* wurtzite gallium mononitride in P63mc, vacancy–P defect pair (VGa–PN), μ_tot(q = -2) = 1 μB, μ_tot(q = -3) = 0 μB: HISS (remark: the same atoms are lower as another defect; such values missed their lab check) emission FWHM at 0 K for hole capture in charge state -3 0.37 eV
* rhombohedral lanthanum aluminum oxide in R-3c, N substitutional on O (NO), μ_tot(q = 0) = 1 μB, μ_tot(q = -1) = 0 μB: DD-r2SCAN (remark: such barriers missed their lab check, and real ones can be far lower) classical electron capture barrier at charge 0 from the configuration coordinate diagram 1.50 eV, activation barrier for capture of an electron at charge 0, Marcus model 1.58 eV, Marcus barrier for hole capture in charge state -1 0.47 eV
* Al3Ir in P63/mmc, free-standing 0.63 nm diameter [0001] nanowire, 16 atoms per repeat, as Al12Ir4, 300 K, current along the wire: PBEsol + non-self-consistent spin-orbit coupling on rescaled r2SCAN geometries (remark: not checked against measurements; partly reconstructed from the ideal cut; very sensitive to the Fermi level) conductance in the ballistic limit 1.54 G₀, G_ballistic/A 0.378 ×10¹⁵ S/m², ballistic conductance per unit area relative to bulk 1.00, bulk-normalized conductivity (CRTA, same τ as bulk) 0.747
* B1 magnesium monoxide, H–Sc defect pair (H_{i}–Sc_{Mg}), charge +1, spin 1/2, about C3v symmetry, nucleus: H with 4 O at 1.74 to 1.98 Å, 3 Mg at 1.88 Å and 1 Sc at 1.93 Å, part of the defect and with the most spin: HSE06 (remark: this charge is never the stable one) isotropic hyperfine constant a of the ¹H nucleus 1069 MHz, ¹H dipolar hyperfine coupling T (A∥ = a_iso + 2T) 2.34 MHz, net spin within the atom's Voronoi cell 0.458 electrons, s-projected spin magnetization within the atom's PAW sphere 0.273 electrons, N_p↑ − N_p↓ in the atom's PAW sphere 0.002 electrons
* SiH4* → SiH3* + H* on Ru(0001) with 3.1 Me-amd per nm², 1.59 nm² cell, Me-amd: N,N'-dimethylacetamidinate: harmonic transition-state theory on RPBE//rev-vdW-DF2 (remark: any barrier to entering the layer is left out) log10 of the unblocked reaction probability per gas-surface encounter at 300 °C (no blocking by the layer) -0.8
* CH3 adsorbed on Al-terminated RuAl(100) precovered with 3.1 (Cp) per nm², 1.61 nm² cell: RPBE//rev-vdW-DF2 (remark: the same calculation in rev-vdW-DF2 missed its lab check on clean surfaces; the clean surface's cell may differ in width) coverage-induced change in adsorption energy from the clean surface (positive if weaker) 0.80 eV
* gaseous MnCp(CO)(PH3), name: carbonyl(cyclopentadienyl)(phosphine)manganese: ωB97X-D3(BJ) (remark: a ground state's spin is unsure) shortest centre–ligand Mn–C bond distance 1.790 Å, max. central atom-ligand distance d(Mn-C) 2.202 Å, distance between Mn and P 2.265 Å, C–Mn–Ct angle (Ct = cyclopentadienyl centroid) 128 deg, bond angle ∠(C–Mn–P) 98 deg, Cnt–Mn–P angle (Cnt = cyclopentadienyl centroid) 135 deg
* 4H-SiC(0001) with one OH on every top-layer Si atom, ordered monolayer of the aminosilane C16H34F3NSi (O-H* + R-SiMe2(NMe2) → O-SiMe2R* + HNMe2, R = 12,12,12-trifluorododecyl), 2.44 molecules per square nanometre, with 1 in the computational cell: r2SCAN+rVV10 on rev-vdW-DF2 geometries (remark: this kind of calculation missed its lab check; on the hexagonally stacked one of this polytype's two terraces; such changes were mostly too negative; the uncoated slab has two close forms, which differ in work function) work function shift relative to the uncoated surface, from the vacuum potential step in the absence of band bending 0.52 eV
* adsorbed Al(C2H5)3 on iPr-dad-precovered (1.2 nm⁻²) Al/Ni-terminated NiAl(110), 1.64 nm² cell, iPr-dad: 1,4-diisopropyl-1,4-diazabutadiene: optB88-vdW//rev-vdW-DF2 (remark: the same calculation in rev-vdW-DF2 missed its lab check on clean surfaces) energy of adsorption (negative = exothermic) -1.34 eV
* sublimation Ga2(CH2SiMe3)4(OSiMe3)2(s) → Ga2(CH2SiMe3)4(OSiMe3)2(g) (CH2SiMe3 has SMILES C[Si](C)(C)[CH2-]), hypothetical molecular crystal built by substitution into the In analogue's structure, P-1, 2 f.u. per primitive cell: r2SCAN+rVV10//rev-vdW-DF2 (remark: the same calculation in rev-vdW-DF2 missed its lab check on differences between like compounds) sublimation energy at 0 K without ZPE 155.0 kJ mol⁻¹, heat of sublimation at 298 K (approximated as static energy − 2RT) 150.0 kJ mol⁻¹
* Nb2N (niobium subnitride) in P-31m, O trapped at a vacancy of Nb: PBEsol on rescaled r2SCAN geometries (remark: not checked against measurements) log₁₀ c_v for 50% O trapping at 100 °C (c_v in vacancies per host atom) -16.9, log₁₀ c_v for 50% O trapping at 400 °C (c_v in vacancies per host atom) -9.8, log₁₀ c_v for 50% O trapping at 800 °C (c_v in vacancies per host atom) -6.5
* Ta3N5 in the amorphous state, reaction Ta-N + H2 → Ta-H + H-N of one molecule with one Ta-N bond, single 2.2 Å bond chosen for low E_TS, 6 N around the attacked Ta and 4 Ta around the leaving N, whose other bonds make 96°, 98° and 160° with this one: r2SCAN+rVV10 (remark: a learned potential made the glass) ΔZPE of the pre-reaction complex (vs. free molecule + bare glass) 0.15 eV
* rearranged form of bare monoclinic HfO2(001), then modified (O replaced by 2 F: 8.5 per nm²), recoil ejection of HfF from the surface, kick along the outward normal to the group HfF as a whole, which has 1 Hf-O and 5 Hf-F bonds to the surface and whose Hf lies 1.57 Å below the highest atom, 1.06 nm² cell at 0 K: r2SCAN molecular dynamics (remark: not checked against measurements) outward translational energy of desorbed HfF4 (estimated, 6.698 eV recoil) 0.45 eV, outward translational energy of desorbed HfF4 (estimated, 7.066 eV recoil) 0.76 eV, outward translational energy of desorbed HfF4 (estimated, 10.92 eV recoil) 4.16 eV, outward translational energy of desorbed HfF4 (estimated, 18.2 eV recoil) 11.29 eV, outward translational energy of desorbed HfF4 (estimated, 30.34 eV recoil) 20.65 eV
* HfSiO4 (hafnium(IV) silicate) in I41/amd, H–Y defect pair (H_{i}–Y_{Hf}), charge state +1, total spin 1/2, approximate point group C1: HSE06 net spin magnetization summed over all H sites 0.00 electrons, net spin magnetization summed over all Hf sites -0.02 electrons, net spin magnetization summed over all O sites 1.03 electrons, net spin magnetization summed over all Si sites -0.01 electrons, net spin magnetization summed over all Y sites 0.00 electrons
* Si-O cleavage by aqueous HO2⁻ (O-O bond preserved) in a Si(OSiH3)2F-OSiH3 cluster representing SiO2, 3 extra explicit H2O, [etchant] = 1 M, associative pathway: PBE0-D3(BJ)/SMD//B3LYP-D4 (remark: this method missed its lab check; another of the molecules may react from a side branch more easily) Gibbs free energy barrier at 25 °C (largest rise from the reactants or any preceding minimum) 58.6 kJ mol⁻¹, log10 of the per-bond transition state theory rate in s⁻¹ at 25 °C in 1 M etchant 2.5
* (2×1) Ge(100) with one hydrogen atom chemisorbed on each atom of the surface dimers, etch step (*Ge)2(*GeH)Ge• + SF4(g) → (*Ge)2(*GeH)GeF + SF3(g) (the dangling bond taking F from SF4), 1.28 nm² supercell: HSE06-D3(BJ)//r2SCAN+rVV10 (remark: not checked against measurements) E_ads of the reactant (negative if bound) -0.38 eV
* Al2O3 on (001)-oriented Si, Si dangling bond (backed by two Si and one O) (charge -1; 0.6 Å into the Si from the interface; nearest its centre are Si at 0.0 Å, O at 1.8 Å and Si at 2.3 Å) in a stack: PBEsol on HSE06 geometries (remark: atoms' shifts narrowly missed their lab check; one small model of the interface) initial-state contribution to the defect-induced O 1s binding-energy shift ΔE_B of an individual atom 3.3 Å from the defect center (algebraically higher of 2 distinct shifts at that distance) -0.16 eV, initial-state Si 2p binding energy shift due to the defect, for a single atom 3.4 Å from the defect centre -0.02 eV, change in Si 2p binding energy on introducing the defect (initial-state model, 3-atom average at 3.7 Å from the defect centre) -0.10 eV, initial-state O 1s core-level shift (CLS) in binding energy due to the defect for a single atom at 3.7 Å from its centre (lower in value of 2 inequivalent sites there) -0.60 eV, initial-state contribution to the defect-induced O 1s binding-energy shift ΔE_B of an individual atom 3.7 Å from the defect center (algebraically higher of 2 distinct shifts at that distance) -0.15 eV, initial-state Si 2p binding energy shift due to the defect, for a single atom 3.8 Å from the defect centre -0.21 eV
* pristine (100) face of ZrN, ordered monolayer of the phosphonic acid C4H11O3P (R-PO(OH)2 → RPO3H* + ½ H2, R = butyl), 3.82 molecules per square nanometre, with 2 in the computational cell: r2SCAN+rVV10 on rev-vdW-DF2 geometries (remark: this kind of calculation missed its lab check; such changes were mostly too negative) ΔWF upon coating 0.32 eV
* tetragonal (P42/nmc) Hf0.5Zr0.5O2 with Al on 3.12% of the cation sites and H on 1.56% of the anion sites, stress-free, one quasi-random Zr16Hf15AlO63H cell: GGA-PBEsol (remark: the same calculation in r2SCAN+rVV10 missed its lab check) energy difference from the polar Pca2_1 phase, E − E(Pca2_1) 37.0 meV per formula unit
* amorphous 1:2:1 indium-gallium-zinc oxide, O atom (bonded to 1 In and 2 Ga; to 1 In, 2 Ga and 1 Zn without the defect; 2.56 Å from the defect) at an O vacancy holding one H (charge -1; as H on metal; the missing O was bonded to 2 In, 1 Ga and 1 Zn; nearest metals Zn at 1.9 Å, In at 2.3 Å, In at 2.3 Å, Ga at 2.5 Å and In at 3.4 Å): r²SCAN (remark: not checked against measurements; a learned potential made the glass; it may ionize in a larger cell; metals trap two of the electrons, and in HSE06 such forms are almost never as stable as charge +1; without the cell's charged background, about 0.2 eV higher per unit of positive charge; with the core hole its sign may differ) O 1s XPS binding energy shift (initial-state approximation) referenced to the mean of all O sites in the defect-free film 0.55 eV, defect-induced initial-state shift in the O 1s binding energy of the same atom -0.06 eV
* C_Si at the CSL interface between B20-type CoSi(001) and WC-type TaN(0001) with Ta termination of the TaN, solute in place of Si, 0.4 Å away from the interface plane, areal density one solute per 1.54 nm², 8:21 cell matching, rotation angle 0°, TaN in-plane strains of -0.5% and -1.5%: r²SCAN (remark: not checked against measurements; an idealized interface, with no sites tried inside the TaN; r2SCAN probably overstates its magnetism; may not be fully relaxed; the host has moments that may be an artifact; the interface was relaxed in a higher electronic state; the solute relaxes over 1 Å off that site) segregation energy E_seg (zero: solute substituting in bulk CoSi, negative: bound) -2.02 eV
* ordered Hf0.5Zr0.5O2 in Pc, Ti–Al defect pair (TiHf–AlZr), polar orthorhombic phase, Hf and Zr in alternate (001) planes, charge 0, spin 1/2, about C1 symmetry, nucleus: Ti with 7 O at 1.89 to 2.60 Å, part of the defect, 3.21 Å from the atom with the most spin: r2SCAN on HSE06 geometries (remark: a lower, rearranged state exists) net spin within the atom's Voronoi cell -0.004 electrons
* W2N (ditungsten nitride) in I41/amd, free-standing 0.78 nm diameter [110] nanowire, modeled as a periodic W16N8 cell of 24 atoms: r²SCAN (remark: not checked against measurements; partly reconstructed from the ideal cut; magnetic here, unlike the bulk, perhaps spuriously) energy per atom relative to the bulk crystal at 0 K 1.046 eV/atom, excess energy normalized by the nominal surface area at 0 K 2.70 J/m^2
* GeSe2 in the amorphous state, reaction Se-Se + HCl → Se-Cl + H-Se of one molecule with one Se-Se bond, at one 2.35 Å bond picked as typical, with the attacked Se bonded to 1 Se and 1 Ge, and the leaving Se to 1 Se and 1 Ge at an angle of 96° to the bond, with the molecule beside it, before it reacts: r2SCAN+rVV10 (remark: a learned potential made the glass) net Bader charge of the selenium atom under attack -0.23 e, atoms-in-molecules (AIM) net charge of the leaving selenium -0.19 e, atoms-in-molecules (AIM) net charge of the molecule's chlorine -0.39 e, AIM charge on the hydrogen atom being transferred 0.30 e
* Mo(CO)6 adsorbed on fluorinated rutile TiO2(110) with 5.2 terminal and 5.2 bridging F per nm², not dissociated, surface concentration 0.87E14 cm-2: RPBE-D3//r2SCAN+rVV10 (remark: not checked against measurements; the gap nearly closes, so it's sensitive to the cell and method; depends on the slab's thickness; the surface is metastable, as it has a lower form) adsorption energy, defined as E(adsorbate/surface) − E(surface) − E(free adsorbate) -0.45 eV
* clean h-La2O3(0001) surface, C atom (in C3H9Si; bonded to 3 H and Si; one of 3 alike) of reacted SiMe3Cl (split into C3H9Si (on O) and Cl (on La)), θ = 0.83 nm⁻²: r2SCAN ΔSCF on r2SCAN+rVV10 geometries (remark: not checked against measurements; other products may be lower; a little less sure, as it converged slowly) C 1s CLS (ref.: C bonded to 3 H and 1 Si in gas-phase TMSCl) -1.17 eV, core-hole screening contribution to the carbon 1s shift relative to C bonded to 3 H and Si in gaseous Me3SiCl -1.11 eV
* diamond cubic elemental silicon in Fd-3m, Mn–Au defect pair (Mn_{i}–Au_{Si}), charge +1, spin 3/2, about C3v symmetry, nucleus: Au with 4 Si at 2.34 to 2.50 Å and 1 Mn at 2.57 Å, part of the defect, 2.57 Å from the atom with the most spin: r2SCAN on HSE06 geometries (remark: transition-metal guests' couplings missed their lab check; may be spin-contaminated; sensitive to the k-mesh; the orbital term is left out, and may be large) isotropic HFCC of gold-197 24.7 MHz, ¹⁹⁷Au anisotropic hyperfine coupling b (A_∥ = a + 2b) 2.70 MHz
* BN in the cubic F-43m structure with 1.56% of the N atoms replaced by S (1.3×10²¹ cm⁻³), without spin-orbit coupling, periodic arrangement of neutral dopant atoms, undoped bulk r2SCAN cell dimensions: r²SCAN (remark: not checked against measurements) root-mean-square matrix element for electron scattering by dopants, multiplied by the cell volume, at wavevector transfer 1.74 Å⁻¹ and 0.00 eV from the band edge 12 eV Å³
* adsorbate-free α-Al2O3(1-102), etch step PF3(g) → F (on 1 Al) + PF2 (on 2 Al and 1 O) (PF3 breaking its P-F bond), 1.22 nm² supercell: HSE06-D3(BJ)//r2SCAN+rVV10 (remark: not checked against measurements; the path starts from an adduct; the saddle covers only a later part of the step; the saddle covers only part of the step) reverse activation barrier 0.16 eV
* Mn-doped In2O3 (Ia-3, 9.5×10²⁰ cm⁻³, 3.12% of In sites substituted), neutral dopant in a periodic supercell, site coordinated by 6 O, undoped r2SCAN lattice parameters, site symmetry 2, without SOC: HSE06 on r2SCAN geometries (remark: not checked against measurements; another form is close in energy, and other methods may prefer it) computed mean energy of the majority-spin Mn d level in the gap relative to the VBM 0.58 eV, computed low-energy edge of the majority-spin manganese d level in the forbidden gap, referenced to the valence band top 0.57 eV, computed top of the majority-spin Mn d impurity band in the band gap, measured from the valence band maximum 0.59 eV, occupation of the majority-spin Mn d level in the band gap 100 %, percentage of the majority-spin Mn d level in the gap residing on Mn 33 %
* C interstitial near the nitrided SiO2–4H-SiC(11-20) interface, 0.9 Å into the 4H-SiC from interface 2, bonded to 1 O at charge +2, bonded to 1 N + 3 Si at charge -2: HISS (remark: one site in one model; includes a wider rearrangement of the stack; the same calculation in HSE06 missed its lab check) effective correlation energy U_eff at charge state -1 0.46 eV
* interstitially incorporated Bi in amorphous TiSi, initial guess: largest voids, structure relaxed, mean across sites: PBEsol on r2SCAN geometries (remark: not checked against measurements; a learned potential made the glass) solution energy with respect to elemental bulk Bi 1.48 eV